Computed values

## amorphous HfO2 with 6.7 OH per nm², Ta atom (in Cl4Ta; bonded to 4 Cl, and to 2 O of the surface) of the adsorbed product of the step O-H* + TaCl5 → O-TaCl4* + HCl, coverage 0.84 per nm²
r²SCAN on r²SCAN+rVV10 geometries results
remark: one small patch, and a learned potential made the glass; the product may have lower forms
Q_Bader of Ta (ground state): 2.69 e
q_Bader(Ta) with the core hole (hole charge included): 2.46 e
core-hole-induced increase in the adsorbate's Bader electron count (overestimates CT): 0.47

## NH2/NH-terminated β-Si3N4(0001) (6.0 NH2 nm⁻², 6.0 NH nm⁻²), band of the C-C stretch of CH bonded to two C and Hf (mixed with the bend of CH bonded to two C and Hf; C-C stretch of CH3 bonded to C; the highest in wavenumber of 3 such; one mode per cell) at the reacting site after the step N-H* + Hf(MeCp)2Me(OMe) → N-Hf(MeCp)2(OMe)* + CH4, lateral cell size 1.5 nm²
rev-vdW-DF2 results
remark: such values missed their lab check in r2SCAN+rVV10; the product may have lower forms
harmonic frequency: 1489 1/cm

## gas-phase reaction [Sr(OMe)2]2 → 2 Sr(OMe)2
a collision-limit estimate on r²SCAN-D4//PBE0-D3(BJ) results
remark: not checked against measurements
log₁₀ of the upper-bound high-pressure-limit rate coefficient in s⁻¹ at 300 °C: -1.6
log₁₀ of the upper-bound high-pressure-limit rate coefficient in s⁻¹ at 400 °C: 1.6

## a parallel bilayer of MgBr2 on ZrSe2 in AbC BcA stacking, sites lettered from the bottom, anions in capitals, strained to a common lattice
HSE06-D3(BJ) on r²SCAN+rVV10 geometries results
remark: not checked against measurements; sensitive to the layer spacing, which this method didn't relax
ΔE relative to AbC AbC stacking: 15.70 meV per unit cell

## cubic yttrium(III) oxide, nickel incorporated on the yttrium sublattice, at the Y site with 6 O neighbors (average distance 2.28 Å), spin moment 2 μB in the -1 charge state and 1 μB in the -2 charge state, with the -2 charge state in a metastable structure
HSE06 hybrid DFT results
total mass-weighted distortion ΔQ (-1/-2): 8.23 amu^½ Å
maximum atomic displacement between charge states -1 and -2: 0.97 angstrom

## InGaZnO4 (R3m) with Pb on 6.25% of the Ga sites (7.7×10²⁰ cm⁻³), crystal with Ga and Zn in separate layers, periodic array of neutral dopants, at the undoped r2SCAN lattice, site symmetry 3m
r2SCAN meta-GGA results
remark: not checked against measurements
average Pb nearest-neighbor distance: 2.186 angstrom
length of the shortest bond to lead: 2.173 angstrom
maximum nearest-neighbour distance of Pb: 2.223 angstrom
displacement Δr of Pb relative to the host lattice site: 0.06 angstrom
total moment μ_tot per dopant: 0.93 μ_B
average nearest-neighbor distance of the replaced atom in the undoped crystal: 1.932 angstrom

## Hf-doped In2O3 (Ia-3, 4.8×10²⁰ cm⁻³, 1.56% of In sites substituted), charge-neutral periodic doping, site bonded to 6 oxygen atoms, cell fixed to the undoped r2SCAN lattice, dopant site symmetry 2, no spin-orbit interaction
TASK on r²SCAN geometries results
remark: not checked against measurements; another form is close in energy, and other methods may prefer it
height of the Fermi level above the conduction band bottom for rigid-band doping of the pure crystal to the same free-electron density: 0.758 eV
DOS(E_F) of the pristine host under equivalent rigid-band electron doping: 1.1e+21 per eV per cm³

## amorphous In-Ga-Zn oxide (In:Ga:Zn = 5:1:6), O atom (bonded to 1 In, 1 Ga and 2 Zn; to 1 In, 1 Ga and 1 Zn without the defect; 3.66 Å from the defect) at an O vacancy holding one H (charge +1; as H on metal; the missing O was bonded to 2 In and 2 Zn; nearest metals Zn at 2.0 Å, In at 2.1 Å, In at 2.1 Å, Ga at 3.7 Å and Ga at 3.7 Å)
HSE06 on r²SCAN geometries results
remark: such values missed their lab check; a learned potential made the glass; includes a lasting rearrangement of the glass
¹⁷O quadrupole coupling constant (C_Q): 2.80 MHz